| Crystal | Space group | System | Method | Result |
|---|---|---|---|---|
| Ca₂Mg₂SiGe₅ | #6 | - | r²SCAN+D3(BJ) | V/N 23.5 Å3/atom |
| NiAg5 | Cmmm | - | HSE | lowest q = 0 optical phonon frequency ν_opt (minus sign if imaginary) 92.80 cm-1 |
| MgSnO₃ (magnesium metastannate) | #38 | - | B3LYP | highest Gamma-point phonon wavenumber of the calculated cell 754.3 cm-1 |
| Cd₄Zn₃Se₇ | #160 | cell parameters taken from Cd₄Zn₃S₇ | revPBE0+SOC | computed Eg (direct) 2.534 eV |
| YB₂ (yttrium diboride) | #63 | - | N12 | density of states N(E) averaged over approximately EF ± 0.2 eV 0.444 states/eV per atom |
| ZrGeO₄ (zirconium orthogermanate) | #88 | - | r²SCAN | static dielectric constant ε0 17.1 |
| CrHfAs₂ | #164 | biaxially strained by +1% in the (0001) plane | LDA | density of states N(E) averaged over approximately EF ± 0.4 eV 0.561 states/eV per atom; maximum site-projected spin moment 2.641 μB |
| Sr2As2O2Te2Se | C2/m | - | MACE-MPA-0 (machine-learned potential) | formation energy per atom -1.41 eV/atom |